DFT results

Compound & Space group & Case & Method & Result \\
\hline
Sc5AsSe4 & I4/m & - & isotropic Eliashberg theory in r2SCAN & isotropic Migdal–Eliashberg critical temperature 1.8 K \\
rock-salt LaO & Fm-3m & - & isotropic Eliashberg theory in r2SCAN & isotropic Migdal–Eliashberg critical temperature 12.5 K \\
Sc4SbTe4 & I4/m & spin-orbit: if heavy & Eliashberg theory (on r2SCAN's linear response, with PBEsol's spin-orbit correction) & isotropic Migdal–Eliashberg critical temperature 0.0 K; anisotropic Eliashberg Tc with the r2SCAN functional (incl. SOC correction, if any) 0.0 K; λep 0.22; logarithmic average phonon frequency ω_log in r2SCAN, including any spin-orbit correction 15.6 meV; γ (r2SCAN, with SOC correction if any) 8.89 mJ/(mol K²); product λ⟨ω²⟩ of EPC constant and mean square phonon frequency in r2SCAN, with any SOC correction 77 meV² \\
Ti4Ga5 & I4/mmm & - & isotropic Eliashberg theory in r2SCAN & isotropic Migdal–Eliashberg critical temperature 1.6 K \\